Computed values

formula, space group, method, result
monoclinic P3O5F3, Cm, r²SCAN+D4, atomic volume 15.4 Å³/atom
BaCdAsF, P4/nmm, r²SCAN+rVV10, bulk elastic modulus 53 GPa